DFT results

Crystal & Space group & Case & Functional & Remark & ΔE_B(Ba 3d) relative to Ba_Hf (q = -2) [eV] & Initial-state contribution to the Ba 3d core-level shift relative to substitutional Ba on the Hf site in charge state -2 [eV] & Core-hole screening contribution to the Ba 3d binding-energy shift with respect to substitutional Ba_Hf with charge -2 [eV] \\
\hline
monoclinic HfO2 & P21/c & Ba on Hf's site next to interstitial Cu, charge -1, atom: Ba with 7 O at 2.36 to 2.62 Å and 1 Cu at 3.00 Å, part of the defect & r2SCAN ΔSCF & such values missed their lab check, which had only other elements & 0.30 & 0.34 & -0.04 \\